## GaAl3Sb2As2 (C2)
r2SCAN+rVV10 results
compression modulus: 66 GPa

## Ti8IrPt7Ge8 (Pm)
DFT (r2SCAN) results
compression modulus: 189 GPa

## Nb₂Sr₆O₁₁ (P1)
r2SCAN+rVV10 results
compression modulus: 90 GPa

## CuTaW3Se2S6 (P63mc)
r2SCAN+rVV10 results
compression modulus: 77 GPa

## Al₂₄OsRe₂₃Si₂₄ (Amm2)
DFT (r2SCAN) results
compression modulus: 226 GPa

## Y₄KGe₅ (Cmcm)
DFT (r2SCAN) results
compression modulus: 49 GPa

## Cu₂BaSiTe₄ (P3₁21)
DFT (r2SCAN) results
compression modulus: 39 GPa

## AlMg₂CuTe₄ (I4̄)
r2SCAN+rVV10 results
compression modulus: 47 GPa

## InPt₂Sm₂ (P4/mbm)
DFT (r2SCAN) results
compression modulus: 102 GPa

## Al₅Pd₃ (R3̄m)
DFT (r2SCAN) results
compression modulus: 131 GPa

## VGaO₄ (I4̄)
r2SCAN+U results
compression modulus: 10 GPa

## WTa₂S₆ (Cm)
DFT (r2SCAN) results
compression modulus: 42 GPa

## TaZr₂ (P3̄m1)
DFT (r2SCAN) results
compression modulus: 116 GPa

## Ga₁₃Cs₆Ge₁₃As₈ (F4̄3m)
r2SCAN+rVV10 results
compression modulus: 55 GPa

## Hg₂S₃O₄ (P2₁/m)
r2SCAN+rVV10 results
compression modulus: 58 GPa

## AuAgBa₃ (Pnma)
r2SCAN+rVV10 results
compression modulus: 22 GPa

## BiSn₂Pt₃Hf₂Lu (P4̄m2)
DFT (r2SCAN) results
compression modulus: 133 GPa

## Be₂Ni₄Ta₃Si₂ (Immm)
DFT (r2SCAN) results
compression modulus: 219 GPa

## Sc₄Cs₃Se₈ (R3̄m)
r2SCAN+rVV10 results
compression modulus: 39 GPa

## BaC₂O₂N₂ (R3̄c)
DFT (r2SCAN) results
compression modulus: 50 GPa

## MgCuAgSiTe₄ (Pc)
r2SCAN+rVV10 results
compression modulus: 49 GPa

## La₃AsTe₃ (P2₁3)
r2SCAN+rVV10 results
compression modulus: 59 GPa

## ReW₂Ba₂TlO₁₂ (C2/c)
DFT (r2SCAN) results
compression modulus: 46 GPa

## Al₂La₃B₃O₁₂ (Ia3̄d)
DFT (r2SCAN) results
compression modulus: 205 GPa